Q: What does MACE-MPA-0 (machine-learned potential) give for Hf2Zr4TiVN4 (space group Imm2) (remark: doubtful: the cell and its end members may not have kept one structure)?
A: The mixing enthalpy with respect to Amm2 HfZr$_2$TiN$_2$ and Amm2 HfZr$_2$VN$_2$ is 6.830 meV per atom.